Computed values

Formula, Symmetry, Case, Functional, Remark, Result
ruthenium monosilicide, No. 221, "freestanding NW (wire axis ∥ [111], D = 0.87 nm), longitudinal transport at 300 K, one 24-atom Ru12Si12 unit per period", DFT (r2SCAN), not checked against measurements, ballistic conductance (Fermi level shifted by -0.2 eV) 6.00 G₀; ballistic conductance (Fermi level shifted by -0.1 eV) 6.91 G₀; ballistic conductance (Fermi level shifted by +0.1 eV) 6.47 G₀; ballistic conductance (Fermi level shifted by +0.2 eV) 6.96 G₀
ScAl, No. 221, "freestanding NW (wire axis ∥ [100], D = 1.32 nm), longitudinal transport at 300 K, one 24-atom Al12Sc12 unit per period", RPBE on rescaled r²SCAN geometries, not checked against measurements, ballistic conductance (Fermi level shifted by -0.2 eV) 8.87 G₀; ballistic conductance (Fermi level shifted by -0.1 eV) 7.90 G₀; ballistic conductance (Fermi level shifted by +0.1 eV) 8.78 G₀; ballistic conductance (Fermi level shifted by +0.2 eV) 7.16 G₀
OsAl, No. 221, "freestanding NW (wire axis ∥ [100], D = 0.83 nm), longitudinal transport at 300 K, one 12-atom Al6Os6 unit per period", RPBE on rescaled r²SCAN geometries, "not checked against measurements; functionals differ widely on its moments; its moments gain little, and may vanish with more k-points", ballistic conductance (Fermi level shifted by -0.2 eV) 9.07 G₀; ballistic conductance (Fermi level shifted by -0.1 eV) 10.4 G₀; ballistic conductance (Fermi level shifted by +0.1 eV) 8.04 G₀; ballistic conductance (Fermi level shifted by +0.2 eV) 7.52 G₀
WC, P-6m2, "free-standing 1.59 nm diameter [0001] nanowire, 54 atoms per repeat, as W27C27, 300 K, current along the wire", RPBE on rescaled r²SCAN geometries, not checked against measurements; functionals differ widely on its moments, ballistic conductance 17.5 G₀; ballistic conductance per cross-sectional area 0.672 ×10¹⁵ S/m²; ratio to the bulk's ballistic conductance per area 2.94; ratio to the bulk's conductivity (at the same constant relaxation time) 1.87; share of the ballistic conductance in the majority spin channel 51 %
hafnium disilicide, No. 63, "freestanding NW (wire axis ∥ [001], D = 1.3 nm), longitudinal transport at 300 K, one 30-atom Hf10Si20 unit per period", PBEsol + non-self-consistent spin-orbit coupling on rescaled r²SCAN geometries, not checked against measurements, ballistic conductance (Fermi level shifted by -0.2 eV) 4.58 G₀; ballistic conductance (Fermi level shifted by -0.1 eV) 4.15 G₀; ballistic conductance (Fermi level shifted by +0.1 eV) 6.26 G₀; ballistic conductance (Fermi level shifted by +0.2 eV) 7.15 G₀
vanadium disilicide, No. 180, "freestanding NW (wire axis ∥ [2-1-10], D = 1.17 nm), longitudinal transport at 300 K, one 39-atom V13Si26 unit per period", PBEsol on rescaled r²SCAN geometries, not checked against measurements; partly reconstructed from the ideal cut, ballistic conductance 3.58 G₀; ballistic conductance per cross-sectional area 0.259 ×10¹⁵ S/m²; ratio to the bulk's ballistic conductance per area 0.601; ratio to the bulk's conductivity (at the same constant relaxation time) 0.474; share of the ballistic conductance in the majority spin channel 41 %
Al3Hf, No. 139, "freestanding NW (wire axis ∥ [110], D = 0.56 nm), D0₂₂ structure, 8 atoms per repeat, Al6Hf2, 300 K, current along the wire axis", PBEsol on rescaled r²SCAN geometries, not checked against measurements; partly reconstructed from the ideal cut; functionals differ widely on its moments; another spin state competes, ballistic conductance 3.05 G₀; ballistic conductance per cross-sectional area 0.967 ×10¹⁵ S/m²; ratio to the bulk's ballistic conductance per area 2.09; ratio to the bulk's conductivity (at the same constant relaxation time) 1.85
Mo3Al, No. 223, "freestanding NW (wire axis ∥ [110], D = 0.44 nm), longitudinal transport at 300 K, one 7-atom Al2Mo5 unit per period", PBEsol on rescaled r²SCAN geometries, not checked against measurements; functionals differ widely on its moments; very sensitive to the Fermi level, ballistic conductance 0.520 G₀; ballistic conductance per cross-sectional area 0.269 ×10¹⁵ S/m²; ratio to the bulk's ballistic conductance per area 0.554; ratio to the bulk's conductivity (at the same constant relaxation time) 0.215; share of the ballistic conductance in the better-conducting spin channel 83 %
Pd2Al3, No. 164, "freestanding NW (wire axis ∥ [0001], D = 0.63 nm), longitudinal transport at 300 K, one 10-atom Al6Pd4 unit per period", PBEsol + non-self-consistent spin-orbit coupling on rescaled r²SCAN geometries, "not checked against measurements; gapped, so only thermal carriers conduct and the value is very unsure", ballistic conductance 0.0300 G₀; ballistic conductance per cross-sectional area 0.0076 ×10¹⁵ S/m²; ratio to the bulk's ballistic conductance per area 0.0169; ratio to the bulk's conductivity (at the same constant relaxation time) 0.0067
rhenium, No. 194, "freestanding NW (wire axis ∥ [10-10], D = 0.48 nm), 6 atoms/cell, 300 K, I ∥ wire axis", PBEsol on rescaled r²SCAN geometries, not checked against measurements; functionals differ widely on its moments, ballistic conductance (Fermi level shifted by -0.2 eV) 2.15 G₀; ballistic conductance (Fermi level shifted by -0.1 eV) 1.98 G₀; ballistic conductance (Fermi level shifted by +0.1 eV) 1.02 G₀; ballistic conductance (Fermi level shifted by +0.2 eV) 1.00 G₀
cobalt monosilicide, No. 198, "freestanding NW (wire axis ∥ [111], D = 1.32 nm), longitudinal transport at 300 K, one 98-atom Co49Si49 unit per period", DFT (r2SCAN), "not checked against measurements; magnetic here, unlike the bulk, perhaps spuriously; very sensitive to the Fermi level", ballistic conductance (Fermi level shifted by -0.2 eV) 3.31 G₀; ballistic conductance (Fermi level shifted by -0.1 eV) 2.16 G₀; ballistic conductance (Fermi level shifted by +0.1 eV) 3.16 G₀; ballistic conductance (Fermi level shifted by +0.2 eV) 3.81 G₀
tantalum mononitride, No. 225, "freestanding NW (wire axis ∥ [111], D = 0.42 nm), longitudinal transport at 300 K, one 10-atom Ta5N5 unit per period", PBEsol + non-self-consistent spin-orbit coupling on rescaled r²SCAN geometries, "not checked against measurements; gapped, so only thermal carriers conduct and the value is very unsure", ballistic conductance 0.0012 G₀; ballistic conductance per cross-sectional area 0.0007 ×10¹⁵ S/m²; ratio to the bulk's ballistic conductance per area 0.0004; ratio to the bulk's conductivity (at the same constant relaxation time) 0.0001